Simulation summary

Compound  Symmetry  System  Theory  Remark  Result
reaction Ni(Me-amd)2(g) → Ni(s) + 1/2 C2H4(g) + 4 HCN(g) + 3 CH4(g)  -  Me-amd: N,N'-dimethylacetamidinate  ωB97M(2) with measured sublimation enthalpies  the same calculation in ωB97M-V missed its lab check  ΔH_298K for the reaction 2.64 eV
interstitial hydrogen in amorphous indium aluminum zinc oxide (In:Al:Zn = 3:1:2)  -  EF = E_CBM, μ = ½E(H₂)  hybrid DFT (HSE06)  a learned potential made the glass; not checked against measurements; some of its traps are shallow in r2SCAN, and may ionise in a larger cell  std. dev. of formation energy over sites, q = -1 0.32 eV
Cu₂O (bulk)  Pn-3m  etch reaction 1/2 Cu2O(s) + HCl(g) + 2 pyridine(g) → CuCl(py)2(g) + 0.5 H2O(g) (py = pyridine)  HSE06-D3(BJ)//r2SCAN+rVV10  only r2SCAN+rVV10 has a lab check's verdict  overall reaction energy, normalised to the number of atoms removed -0.69 eV
hydroxylated hexagonal La2O3(0001), with 10.0 OH per nm²  -  C atom (in C6H18HfN3; bonded to 3 H and N; one of 6 alike) of the adsorbed product of the step O-H* + Hf(NMe2)4 → O-Hf(NMe2)3* + HNMe2, coverage 0.83 per nm²  r2SCAN ΔSCF on r2SCAN+rVV10 geometries  not checked against measurements; one of several forms of this termination; the surface is metastable, as it has a lower form; the product may have lower forms  C 1s ΔEi, initial-state part, relative to C bonded to 3 H and N in gaseous Hf(NMe2)4, averaged over 8 such atoms -1.00 eV
interstitial H near the interfaces of ZrO₂ over SiO₂ on Si(001)  -  0.3 Å into the amorphous SiO2 from interface 4, the lower (001) face of Si against SiO2, bonded to 1 O at charge +1, bonded to 1 Si at charge -1, Fermi level at the VBM of Si, against H2 molecules  hybrid DFT (HSE06)  one site in one model; not checked against measurements  defect formation energy E_f for q = 0 1.62 eV
first transition state in the aqueous cleavage of the Si-H bond of SiH(SiH3)2-H (a cluster model of silicon) by water  -  6 further explicit waters, in pure water, associative path; at this point: Si-O forms and 2 H transfers  B3LYP-D4/C-PCM  -  Si–H distance to the leaving group 1.600 Å; magnitude of the unstable-mode frequency 634 cm^-1; length of the forming Si–O bond 1.970 Å; ∠(incoming group···central atom–leaving group) 176 °
cubic Y₂O₃  -  Si on the Y site next to an O-site vacancy, charge +3, on the Y site with 6 O at 2.25 to 2.33 Å, atom: Y with 5 O at 2.13 to 2.49 Å, 2.4 Å from the defect  HSE06 ΔSCF on r2SCAN geometries  such values missed their lab check, which had only other elements  Y 3d core-level shift relative to the same site in the perfect crystal 1.29 eV; Y 3d core-level binding energy shift relative to the average over Y sites in the perfect crystal 1.38 eV
bare Al(111)  -  one impact of a neutral 25 eV Ar atom, incident along the normal, aimed at a point 0.1 Å from the highest Al atom, on a line that passes 0.10 Å from Al at the top and 1.54 Å from Al 2.5 Å below the top, slab at 0 K  r2SCAN molecular dynamics  one trajectory, not a mean  kinetic energy of the reflected argon atom 1.33 eV; percentage of initial kinetic energy retained by the reflected argon 5.3 %; exit angle of the scattered Ar from the surface normal 6 °; scattering angle θ of reflected argon (from the direction of incidence) 174 °
hydroxylated wurtzite ZnO(0001), with 5.6 bridging OH per nm²  -  C atom (bonded to 3 H and C; one of 2 alike) of intact adsorbed ZnEt2, coverage 0.92 per nm²  PBEsol ΔSCF on r2SCAN+rVV10 geometries  its lab check passed, but had no case like this; the slab has an unscreened polarization field; the slab's own field lowers the top's lines by roughly 0.2 eV against the substrate's; at best metastable, as a reacted form is lower; a bond of the surface opens  EB(C 1s) (adsorbate-free surface E_vac = 0, calibrated to one experimental line) 288.24 eV
Si-C bond cleavage of the SiF₃-C₆H₅ cluster by F⁻ in aqueous solution (pristine or plasma-exposed low-k film model)  -  1 M etchant, 3 more waters treated explicitly, associative channel  ωB97M-V/SMD//B3LYP-D4  this method missed its lab check; no saddle was found, so a constrained structure stands in for it  ΔE_elec of TS1 (Si-F formation) vs. separated reactants -27.0 kJ/mol
added chlorine atom in amorphous Ir₄₅Ta₅₅  -  in one cell, at the highest saddle of the easiest endless path, with nearby atoms Ta 2.33, Ta 2.36, Ta 2.38, Ta 2.46, Ir 2.51 Å away  DFT (r2SCAN)  a learned potential made the glass  AIM charge of Cl -0.89 e; estimated partial volume per Cl atom 19.7 Å³; largest displacement of any host atom (here Ta) 1.07 Å
the gas-phase dissociation P(NH2)(OtBu)2 → P(OtBu)2 + NH2  -  -  PBE0-D3(BJ)//ωB97X-D3(BJ)  not checked against measurements  bond dissociation energy (BDE) at 0 K 3.46 eV
a-In-Si-O (In:Si = 5:1) containing an H_i defect  -  -  DFT (r2SCAN)  a learned potential made the glass; the activation energy is too high, to judge by measurements on In-Ga-Zn oxides  spread (σ) between samples of the long-range migration energy barrier from the most stable site, charge +1 0.18 eV
interstitial hydrogen in amorphous indium gallium magnesium oxide (In:Ga:Mg = 1:1:1)  -  -  hybrid DFT (HSE06)  a learned potential made the glass; the activation energy is too high, to judge by measurements on In-Ga-Zn oxides  spread (σ) between samples of the long-range migration energy barrier from the most stable site, charge +1 0.29 eV
SiH₄_ad + Cl_ad → SiH₃_ad + HCl_ad on HfSi(210) (Si-terminated, b < c < a)  -  -  harmonic transition-state theory on RPBE//rev-vdW-DF2  the path's real top is probably higher; only an estimate, as no saddle converged; a reactant or product has no intact minimum  log10 k_fwd (s⁻¹ per site, unit coverages) at 200 °C -7.5; log10 k_fwd (s⁻¹ per site, unit coverages) at 300 °C -3.8; log10 k_fwd (s⁻¹ per site, unit coverages) at 400 °C -1.2
Hf-substituted perovskite SrZrO₃ (2 Hf on Zr sites per 8 formula units)  -  one quasi-random structure, cell and atomic positions fully optimized  DFT (PBEsol)  not checked against measurements  formation energy relative to 0.75 perovskite SrZrO₃ + 0.25 perovskite SrHfO₃ 0.5 meV per formula unit
clean Mo(110) surface  -  band of the antisymmetric C-H stretch of CH3 bonded to Al (2 modes per cell) at the reacting site after the step AlMe2(OiPr) → AlMe(OiPr)* + Me*, lateral cell size 1.1 nm²  DFT (PBEsol)  such values missed their lab check in r2SCAN+rVV10; the product may have lower forms  intensity-weighted band center in the harmonic approximation 3032 cm^-1
β-Si₃N₄(0001) functionalized with NH₂ at 6.0/nm² and NH at 6.0/nm²  -  band of the Si-N stretch of NH2 bonded to Si (mixed with the motion of the slab's own bonds; the lower in wavenumber of 2 such; one mode per cell) at the reacting site before the step N-H* + N-Hf(NH2)3* → (N)2Hf(NH2)2* + NH3 (earlier: HfCl4 binds at N-H and loses Cl as HCl, then NH3 replaces the grafted group's Cl with NH2, releasing HCl (three times)), lateral cell size 1.5 nm²  r2SCAN+rVV10  -  average length of the stretching bonds 1.745 Å; bond-parallel Cartesian force constant k∥ between the two bonded atoms 18.1 eV/Å²; assigned motion's contribution to the vibrational band 63 %
sapphire (Al₂O₃)  -  As on the O site, uncharged, spin moment 1 μB per defect, 1e20 defects per cm³  PBEsol (partly with r2SCAN force constants) + T-matrix and Boltzmann transport  the same calculation in r2SCAN missed its lab check; leaves out scattering by the defect's spin or reorientation  lattice thermal conductivity perpendicular to the c axis at 300 K 24.4 W m⁻¹ K⁻¹; c-axis lattice thermal conductivity κL at 300 K 24.0 W m⁻¹ K⁻¹
the reaction CH3CH(CH3)NCHCH* → CH3CH(CH3)N* + C2H2* on Al-terminated Ni2Al3(10-11)  -  -  r2SCAN+rVV10//rev-vdW-DF2  not checked against measurements  ΔE of reaction with adsorbates at infinite separation -0.64 eV
Ga vacancy with added 3 H near the interface of Si3N4 on the polar faces of Al0.25Ga0.75N  -  in Al₀.₂₅Ga₀.₇₅N, 3.2 Å from the metal-polar Al₀.₂₅Ga₀.₇₅N(0001)/Si₃N₄ interface (no. 1)  HISS  one site in one model; a broken-symmetry spin state; not checked against measurements  Eb relative to 3 free H atoms (positive if bound), at fixed charge q = +1 13.88 eV
a 3-layer stack of α-In2Se3-type Ga2Se3 (fourfold side up) in AcBbA BaCcB CbAaC stacking  -  sites lettered from the bottom, anions in capitals  optB86b-vdW  not checked against measurements  a (constrained to the monolayer lattice constant aML) 3.800 Å
non-crystalline HfAl₂O₅  -  one Ne atom, energetically preferred site in one glass model, centered 2.25 Å from the nearest atom of the unperturbed network, closest approach Ne–O at 2.41 Å  r2SCAN+rVV10  not checked against measurements; a learned potential made the glass  dissolution energy (referenced to the free gas, negative if favorable) 0.51 eV; zero-point energy correction to the solution energy 0.04 eV
hybrid organosilica glass (SiCOH) with CH₂ substituted for one in four bridging oxygens (simulation cell Si₃₂C₁₆O₄₈H₃₂)  -  reaction Si-O + H2S → Si-SH + H-O of one molecule with one Si-O bond, a single 1.62 Å bond, picked for its low product energy, between the attacked Si (bound to 4 O) and the leaving O (bound to 2 Si, bond angle 131°)  r2SCAN on r2SCAN+rVV10 geometries  the same calculation in r2SCAN+rVV10 missed its lab check on reaction energies; the glass is a bond-switching model  reaction energy relative to the gas-phase molecule and the pristine glass (negative = exothermic) 0.61 eV